{"compound": "Sc3Au4", "space_group": "I4/mmm", "system": "same cell size and shape as Sc3Cu4", "method": "LDA", "density of states within about 0.2 eV of the Fermi level [states/eV per atom]": 0.967}
{"compound": "CuClI", "space_group": "P-1", "method": "r2SCAN+D3(BJ)", "density of states within about 0.2 eV of the Fermi level [states/eV per atom]": 0.553}
{"compound": "Hg3WN4", "space_group": "I-42m", "system": "+2% uniaxial strain along [001], other dimensions held", "method": "PBEsol", "density of states within about 0.2 eV of the Fermi level [states/eV per atom]": 0.162, "energy relative to the unstrained cell [meV/atom]": 2.452, "uniaxial stress, positive in tension [GPa]": 2.846}
{"compound": "Au3Cu", "space_group": "Pmmn", "method": "PBEsol", "density of states within about 0.2 eV of the Fermi level [states/eV per atom]": 0.293, "energy relative to the Pm-3m structure [meV/atom]": 12.78}
{"compound": "ZnRhTe", "space_group": "F-43m", "method": "LAK", "remark": "doubtful: the k-mesh, or the interpolation on it, may be too coarse", "density of states within about 0.2 eV of the Fermi level [states/eV per atom]": 0.445}
{"compound": "GaBiC", "space_group": "R-3m", "system": "same cell size and shape as GaBiO", "method": "LDA", "density of states within about 0.2 eV of the Fermi level [states/eV per atom]": 0.491}
{"compound": "TiNiCo2", "space_group": "P4/mmm", "system": "at 2.5 GPa", "method": "PBEsol", "density of states within about 0.2 eV of the Fermi level [states/eV per atom]": 0.964, "mean Fermi velocity [10⁵ m/s]": 2.378, "spin polarisation near the Fermi level [%]": -46.31, "largest spin moment on one atom [μB]": 0.846, "magnetocrystalline anisotropy (positive for an easy axis) [meV/atom]": 0.022, "magnetocrystalline anisotropy per volume (positive for an easy axis) [MJ/m³]": 0.324}
{"compound": "Ni3Co", "space_group": "P63/mmc", "system": "-1.2% (0001) biaxial strain", "method": "PBEsol", "density of states within about 0.2 eV of the Fermi level [states/eV per atom]": 1.484, "spin polarisation near the Fermi level [%]": -79.20, "largest spin moment on one atom [μB]": 1.713, "energy relative to the unstrained cell [meV/atom]": 4.459, "mean in-plane stress, positive in tension [GPa]": -6.011, "experimental value": "unstrained Ni3Co (Fm-3m): ordered moment = 1.9 μB (for Co, neutron diffraction)"}
{"compound": "Re", "space_group": "P63/mmc", "method": "LDA", "density of states within about 0.2 eV of the Fermi level [states/eV per atom]": 0.711, "mean Fermi velocity [10⁵ m/s]": 5.410}
{"compound": "Hf4IrZn3", "space_group": "Pmmm", "method": "PBEsol", "density of states within about 0.2 eV of the Fermi level [states/eV per atom]": 0.516, "shear modulus (Hill average) [GPa]": 40.20, "Young's modulus (Hill average) [GPa]": 110.3, "Poisson's ratio (Hill average)": 0.372, "longitudinal speed of sound in a polycrystal [km/s]": 3.852, "transverse speed of sound in a polycrystal [km/s]": 1.740}
{"compound": "delta-TiH2", "system": "+2% strain along [110], no Poisson relaxation", "method": "LAK", "density of states within about 0.2 eV of the Fermi level [states/eV per atom]": 0.540, "mean Fermi velocity [10⁵ m/s]": 1.973, "energy relative to the unstrained cell [meV/atom]": -0.054, "uniaxial stress, positive in tension [GPa]": 1.637}
{"compound": "AuCu", "space_group": "Pm-3m", "method": "r2SCAN", "density of states within about 0.2 eV of the Fermi level [states/eV per atom]": 0.291, "mean Fermi velocity [10⁵ m/s]": 11.26}